hexagonal Be2IrBa (No. 191); DFT (r2SCAN); volume 21 Å³/atom
FeCoAs2 (Pmn21); DFT (r2SCAN); volume 13 Å³/atom